thoreaulite (SnTa2O6) / DFT (r2SCAN) / average Sn vibrational frequency ωav: 120 1/cm / average Ta vibrational frequency ωav: 180 1/cm / average O vibrational frequency ωav: 440 1/cm
NdVO3 (P-1) / r2SCAN+U / average Nd vibrational frequency ωav: 134 1/cm / average V vibrational frequency ωav: 310 1/cm / average O vibrational frequency ωav: 416 1/cm
MnAsSe4 (C2/m) / r2SCAN+rVV10 / average Mn vibrational frequency ωav: 223 1/cm / average As vibrational frequency ωav: 151 1/cm / average Se vibrational frequency ωav: 140 1/cm
MnIn4SnS8 (R3m) / DFT (r2SCAN) / average Mn vibrational frequency ωav: 145 1/cm / average In vibrational frequency ωav: 110 1/cm / average Sn vibrational frequency ωav: 109 1/cm / average S vibrational frequency ωav: 223 1/cm
Sr5Te4Se (I4/mmm) / r2SCAN+rVV10 / average Sr vibrational frequency ωav: 108 1/cm / average Te vibrational frequency ωav: 93 1/cm / average Se vibrational frequency ωav: 102 1/cm
BaGa2Ge2O8 (P2_1/c) / DFT (r2SCAN) / average Ba vibrational frequency ωav: 94 1/cm / average Ga vibrational frequency ωav: 254 1/cm / average Ge vibrational frequency ωav: 302 1/cm / average O vibrational frequency ωav: 467 1/cm
ZrAsO4 (Cm) / DFT (r2SCAN) / average Zr vibrational frequency ωav: 228 1/cm / average As vibrational frequency ωav: 296 1/cm / average O vibrational frequency ωav: 444 1/cm
Na2CrF4 (P2_1/c) / r2SCAN+U / average Na vibrational frequency ωav: 191 1/cm / average Cr vibrational frequency ωav: 244 1/cm / average F vibrational frequency ωav: 262 1/cm